Calculated properties

Mg2MnN2 (I4/mmm, tetragonal) was studied in DFT (r2SCAN), where its formation energy from the elements equals -0.66 eV per atom.
Br6K3Lu (R-3c, rhombohedral) was studied in r2SCAN+rVV10, where its formation energy from the elements equals -2.04 eV per atom.
Within r2SCAN+rVV10, Ni3O6Sr (C2/m, monoclinic) is found to have a magnetization M of 0.00 μB/atom.
Within DFT-PBE, FeLiP (P4/nmm, tetragonal) is found to have a magnetization M of 0.00 μB/atom.
Within hybrid DFT (HSE06), Li6NBr3 (Fm-3m) is found to have a theoretical lowest direct bandgap of 3.55 eV.
CuNi2O4 (P2/m, monoclinic) was studied in DFT (r2SCAN), where its theoretical bandgap equals 0.29 eV.
Within DFT (r2SCAN), AsCuNa2 (Cmcm, orthorhombic) is found to have a modulus of rigidity (G) of 21 GPa and an elastic modulus (E) of 52 GPa.
CrHf2O6 (P42/mnm) was studied in DFT-PBE, where its atomic volume equals 11.8 Å3/atom.
Within hybrid DFT (HSE06), LaO4P (P6_222, hexagonal) is found to have a theoretical lowest direct bandgap of 7.04 eV. As measured, LaO4P (P21/c) has a band gap of 8.7 eV.
Au2TiIn (Fm-3m) (double counting: fixed, kelvin: 600) was studied in PBEsol+DMFT at 600 K with a fixed double counting, where its relative DMFT spectral weight of the magnetic ions at the poorer gap edge (taken as 0 for no gap or a gap set by a wide band) equals 0.0 %.
O6RuSe2 (Imm2, orthorhombic) was studied in r2SCAN+rVV10, where its density ρ equals 5.06 g/cc and its E_coh equals 4.11 eV per atom.
Within r2SCAN+U, Li2MnO4Si (P1, triclinic) is found to have a formation energy from the elements of -2.61 eV per atom.
C2KO3V4 (P6_3/mmc, hexagonal) was studied in DFT (r2SCAN), where its maximum on-site magnetic moment equals 0.91 μ_B, its μ_0M equals 0.00 T, its absolute value of the spin polarization at E_F equals 0.0 % and its E(lowest non-FM order) − E(FM) equals -42.4 meV per magnetic atom.
Within DFT (r2SCAN), Eu4OSb2 (I4/mmm, tetragonal) is found to have a density ρ of 7.21 g/cc, a ΔE vs. competing phases of -52 meV atom⁻¹, an E_coh of 4.19 eV per atom and a DOS(E_F) of 0.07 per eV per atom.
Within DFT (r2SCAN), Fe2GaMn (P4/mmm, tetragonal) is found to have an E(lowest collinear) − E(noncollinear) of 28.1 meV per magnetic atom, a stabilisation energy of non-collinear magnetic order at fixed crystal structure of 27.2 meV per magnetic atom, a noncoplanar stabilization energy relative to the most stable coplanar or collinear spin configuration of 0.0 meV per magnetic atom, an energy lowering from the trial's own spin structure to the most stable one found, whether collinear or non-collinear of 28.1 meV per magnetic atom, an angle between moments on the nearest non-collinearly aligned neighbours of 57 deg and a net magnetization per magnetic atom after relaxation of the spin directions of 2.03 μ_B.
Within hybrid DFT (HSE06), CsNa2O4V (I-42m, tetragonal) is found to have a theoretical lowest direct bandgap of 5.39 eV.
KVCl3 (P-1) was studied in r2SCAN+U, where its atomic volume equals 25.4 Å3/atom.
Ni3S2 (P-42_1m, tetragonal) was studied in DFT (r2SCAN), where its density ρ equals 5.98 g/cc, its ΔE vs. competing phases equals 40 meV atom⁻¹, its E_coh equals 4.37 eV per atom and its DOS(E_F) equals 0.67 per eV per atom. Experimentally, Ni3S2 (R32) has a cohesive energy of 4.3 eV per atom. Experimentally, Ni3S2 (heazlewoodite, rhombohedral, R32) has a density of 5.867 g/cm³ (298 K).
Within r2SCAN+rVV10, BrCl2Mo (Cmc2_1, orthorhombic) is found to have a formation energy from the elements of -1.09 eV per atom.
Within DFT-PBE, GaMn3Pt4 (P4/mmm, tetragonal) is found to have a formation energy from the elements of -0.48 eV per atom.
Pt2SnTe2 (C2/m, monoclinic) was studied in r2SCAN+rVV10, where its magnetization M equals 0.00 μB/atom.
Li3AlS3 (C2/m) was studied in r2SCAN+rVV10, where its formation energy from the elements equals -1.44 eV per atom.
Be15Co8Hf6 (Fm-3m, cubic) was studied in DFT (r2SCAN) (remark: the magnetic order is undecided), where its maximum on-site magnetic moment equals 0.81 μ_B, its μ_0M equals 0.00 T, its absolute value of the spin polarization at E_F equals 0.0 % and its E(lowest non-FM order) − E(FM) equals -3 meV per magnetic atom.
Within r2SCAN+rVV10, quaternary Heusler AlCrTiV is found to have an atomic volume of 14.8 Å3/atom.